Q: What does HSE06 on r2SCAN+rVV10 geometries give for (In, F) co-doped anatase TiO$_2$ (1 In_Ti + 1 F_O in 8 f.u.) (most stable configuration found, fully relaxed cell) (remark: the same calculation in r2SCAN+rVV10 missed its lab check; these methods wrongly put other TiO2 phases below rutile)?
A: The ΔE vs. rutile is -55.8 meV per formula unit.

Task: estimate the HSE06 on r2SCAN+rVV10 geometries result for anatase TiO2 with 1 Al for Ti and 1 V for Ti in 8 formula units (lowest arrangement found, stress-free) (remark: the same calculation in r2SCAN+rVV10 missed its lab check; these methods wrongly put other TiO2 phases below rutile).
Answer: ΔE vs. rutile -43.6 meV per formula unit

Q: What does HSE06 on r2SCAN+rVV10 geometries give for an anatase cell of 8 TiO$_2$ units with 1 Ga and 1 Ta occupying Ti positions (most stable configuration found, fully relaxed cell) (remark: the same calculation in r2SCAN+rVV10 missed its lab check; these methods wrongly put other TiO2 phases below rutile)?
A: The ΔE vs. rutile is -79.0 meV per formula unit.

Task: estimate the PBEsol result for anatase-phase TiO$_2$ with 1 Ga substituted for Ti and 1 H inserted interstitially in a cell of 16 formula units (most stable configuration found, fully relaxed cell) (remark: the same calculation in r2SCAN+rVV10 missed its lab check; the rutile cell can't hold a distortion that may lower it; these methods wrongly put other TiO2 phases below rutile).
Answer: ΔE vs. rutile -39.0 meV per formula unit

Task: estimate the PBEsol result for anatase TiO2 with 2 Lu for Ti and 1 O vacancy in 16 formula units (lowest arrangement found, stress-free) (remark: the same calculation in r2SCAN+rVV10 missed its lab check; the rutile cell can't hold a distortion that may lower it; these methods wrongly put other TiO2 phases below rutile).
Answer: ΔE vs. rutile -44.8 meV per formula unit

Q: What does r2SCAN+rVV10 give for anatase-phase TiO$_2$ with 1 Gd substituted for Ti and 1 H inserted interstitially in a cell of 8 formula units (most stable configuration found, fully relaxed cell) (remark: this method missed its lab check; these methods wrongly put other TiO2 phases below rutile)?
A: The ΔE vs. rutile is -6.4 meV per formula unit.

Q: What does LDA give for TiO$_2$ in the α-PbO$_2$ structure with 2 Ti replaced by Y and 1 oxygen vacancy in a cell of 16 formula units (most stable configuration found, fully relaxed cell) (remark: the same calculation in r2SCAN+rVV10 missed its lab check; the rutile cell is partly reconstructed; the rutile cell can't hold a distortion that may lower it; the α-PbO2-type cell is partly reconstructed; these methods wrongly put other TiO2 phases below rutile; the α-PbO2-type cell's phonons weren't tested)?
A: The ΔE vs. rutile is -56.5 meV per formula unit.

Q: What does HSE06 on r2SCAN+rVV10 geometries give for brookite TiO2 with 1 Ge for Ti in 8 formula units (stress-free) (remark: the same calculation in r2SCAN+rVV10 missed its lab check; these methods wrongly put other TiO2 phases below rutile; the brookite cell's phonons weren't tested)?
A: The ΔE vs. rutile is -25.8 meV per formula unit.

Q: What does LDA give for TiO$_2$ in the α-PbO$_2$ structure with 2 Ti replaced by La and 1 oxygen vacancy in a cell of 8 formula units (most stable configuration found, fully relaxed cell) (remark: the same calculation in r2SCAN+rVV10 missed its lab check; the rutile cell is probably only metastable; the rutile cell is partly reconstructed; the α-PbO2-type cell is probably only metastable; the α-PbO2-type cell is partly reconstructed; these methods wrongly put other TiO2 phases below rutile; the α-PbO2-type cell's phonons weren't tested)?
A: The ΔE vs. rutile is -180.1 meV per formula unit.

Q: What does PBEsol give for Nd-doped anatase TiO$_2$ with 2 Nd substituting for Ti and 1 oxygen vacancy per 12 formula units (most stable configuration found, fully relaxed cell) (remark: the same calculation in r2SCAN+rVV10 missed its lab check; the rutile cell is partly reconstructed; the rutile cell can't hold a distortion that may lower it; the anatase cell is partly reconstructed; these methods wrongly put other TiO2 phases below rutile)?
A: The ΔE vs. rutile is -80.8 meV per formula unit.

Task: estimate the LDA result for brookite GeO2 (fully optimized at 0 GPa) (remark: the same calculation in r2SCAN+rVV10 missed its lab check; the brookite cell's phonons weren't tested).
Answer: ΔE vs. rutile 192.9 meV per formula unit

Q: What does PBEsol give for Zn-doped brookite TiO$_2$ (1 Zn on Ti sites and 1 oxygen vacancy per 16 f.u.) (most stable configuration found, fully relaxed cell) (remark: the same calculation in r2SCAN+rVV10 missed its lab check; these methods wrongly put other TiO2 phases below rutile; the brookite cell's phonons weren't tested)?
A: The ΔE vs. rutile is -28.7 meV per formula unit.

Task: estimate the LDA result for TiO$_2$ in the α-PbO$_2$ structure with 2 Ti replaced by Bi and 1 oxygen vacancy in a cell of 12 formula units (most stable configuration found, fully relaxed cell) (remark: the same calculation in r2SCAN+rVV10 missed its lab check; the rutile cell is partly reconstructed; the rutile cell can't hold a distortion that may lower it; the α-PbO2-type cell is partly reconstructed; these methods wrongly put other TiO2 phases below rutile; the α-PbO2-type cell's phonons weren't tested).
Answer: ΔE vs. rutile -119.7 meV per formula unit

Q: What does r2SCAN+rVV10 give for TiO$_2$ in the α-PbO$_2$ structure with 1 Ti replaced by Ca and 1 oxygen vacancy in a cell of 16 formula units (most stable configuration found, fully relaxed cell) (remark: this method missed its lab check; the rutile cell can't hold a distortion that may lower it; the α-PbO2-type cell is partly reconstructed; these methods wrongly put other TiO2 phases below rutile; the α-PbO2-type cell's phonons weren't tested)?
A: The ΔE vs. rutile is -52.9 meV per formula unit.

Task: estimate the r2SCAN+rVV10 result for anatase TiO2 with 2 In for Ti and 2 interstitial H in 8 formula units (lowest arrangement found, stress-free) (remark: this method missed its lab check; these methods wrongly put other TiO2 phases below rutile).
Answer: ΔE vs. rutile 79.9 meV per formula unit

Q: What does r2SCAN+rVV10 give for brookite TiO$_2$ alloyed with Ce on the Ti sublattice (3 Ce per 8 formula units) (one quasi-random structure, cell and atomic positions fully optimized) (remark: this method missed its lab check; the brookite cell is partly reconstructed; these methods wrongly put other TiO2 phases below rutile; the brookite cell's phonons weren't tested)?
A: The ΔE vs. rutile is -206.7 meV per formula unit.

Q: What does PBEsol give for Mg-doped brookite TiO$_2$ (1 Mg on Ti sites and 1 oxygen vacancy per 16 f.u.) (most stable configuration found, fully relaxed cell) (remark: the same calculation in r2SCAN+rVV10 missed its lab check; these methods wrongly put other TiO2 phases below rutile; the brookite cell's phonons weren't tested)?
A: The ΔE vs. rutile is -31.4 meV per formula unit.

Q: What does LDA give for anatase TiO2 with 1 Sn for Ti in 8 formula units (stress-free) (remark: the same calculation in r2SCAN+rVV10 missed its lab check; these methods wrongly put other TiO2 phases below rutile)?
A: The ΔE vs. rutile is -3.5 meV per formula unit.

Q: What does HSE06 on r2SCAN+rVV10 geometries give for baddeleyite-type TiO2 with 6 Hf for Ti in 8 formula units (one quasi-random structure, cell and atomic positions fully optimized) (remark: not checked against measurements; these methods wrongly put other TiO2 phases below rutile; the baddeleyite-type cell's phonons weren't tested)?
A: The ΔE vs. rutile is -30.7 meV per formula unit.

Q: What does r2SCAN+rVV10 give for TiO$_2$ in the α-PbO$_2$ structure with 1 Ti replaced by Pb and 1 oxygen vacancy in a cell of 8 formula units (most stable configuration found, fully relaxed cell) (remark: this method missed its lab check; the rutile cell is partly reconstructed; the α-PbO2-type cell is partly reconstructed; these methods wrongly put other TiO2 phases below rutile; the α-PbO2-type cell's phonons weren't tested)?
A: The ΔE vs. rutile is -65.3 meV per formula unit.

Q: What does LDA give for TiO$_2$ in the α-PbO$_2$ structure with 1 Ti replaced by Ba and 1 oxygen vacancy in a cell of 16 formula units (most stable configuration found, fully relaxed cell) (remark: the same calculation in r2SCAN+rVV10 missed its lab check; the rutile cell is partly reconstructed; the rutile cell can't hold a distortion that may lower it; the α-PbO2-type cell is partly reconstructed; these methods wrongly put other TiO2 phases below rutile; the α-PbO2-type cell's phonons weren't tested)?
A: The ΔE vs. rutile is -47.3 meV per formula unit.

Task: estimate the PBEsol result for the 12-formula-unit cell of α-PbO$_2$-phase TiO$_2$ containing 2 Mg and 4 Ta in place of Ti atoms (most stable configuration found, fully relaxed cell) (remark: the same calculation in r2SCAN+rVV10 missed its lab check; these methods wrongly put other TiO2 phases below rutile; the α-PbO2-type cell's phonons weren't tested).
Answer: ΔE vs. rutile -15.9 meV per formula unit

Q: What does r2SCAN+rVV10 give for Sb/N co-substituted TiO$_2$ (α-PbO$_2$ type, 8 f.u., 2 Sb replacing Ti and 2 N replacing O) (most stable configuration found, fully relaxed cell) (remark: this method missed its lab check; these methods wrongly put other TiO2 phases below rutile; the α-PbO2-type cell's phonons weren't tested)?
A: The ΔE vs. rutile is -33.4 meV per formula unit.

Task: estimate the HSE06 on r2SCAN+rVV10 geometries result for (Ta, N) co-doped anatase TiO$_2$ (2 Ta_Ti + 2 N_O in 8 f.u.) (most stable configuration found, fully relaxed cell) (remark: the same calculation in r2SCAN+rVV10 missed its lab check; these methods wrongly put other TiO2 phases below rutile).
Answer: ΔE vs. rutile -120.7 meV per formula unit

Task: estimate the LDA result for α-PbO2-type TiO2 with 1 Be for Ti and 1 O vacancy in 16 formula units (lowest arrangement found, stress-free) (remark: the same calculation in r2SCAN+rVV10 missed its lab check; the rutile cell is partly reconstructed; the rutile cell can't hold a distortion that may lower it; the α-PbO2-type cell is partly reconstructed; these methods wrongly put other TiO2 phases below rutile; the α-PbO2-type cell's phonons weren't tested).
Answer: ΔE vs. rutile 6.2 meV per formula unit

Task: estimate the LDA result for brookite TiO2 with 2 Te for Ti in 8 formula units (one quasi-random cell, stress-free) (remark: the same calculation in r2SCAN+rVV10 missed its lab check; these methods wrongly put other TiO2 phases below rutile; the brookite cell's phonons weren't tested).
Answer: ΔE vs. rutile -20.5 meV per formula unit

Task: estimate the LDA result for the 16-formula-unit cell of α-PbO$_2$-phase TiO$_2$ containing 1 Mg and 2 Ta in place of Ti atoms (most stable configuration found, fully relaxed cell) (remark: the same calculation in r2SCAN+rVV10 missed its lab check; the rutile cell can't hold a distortion that may lower it; these methods wrongly put other TiO2 phases below rutile; the α-PbO2-type cell's phonons weren't tested).
Answer: ΔE vs. rutile -26.5 meV per formula unit

Task: estimate the PBEsol result for Er/F co-substituted TiO$_2$ (α-PbO$_2$ type, 8 f.u., 1 Er replacing Ti and 1 F replacing O) (most stable configuration found, fully relaxed cell) (remark: the same calculation in r2SCAN+rVV10 missed its lab check; these methods wrongly put other TiO2 phases below rutile; the α-PbO2-type cell's phonons weren't tested).
Answer: ΔE vs. rutile -28.1 meV per formula unit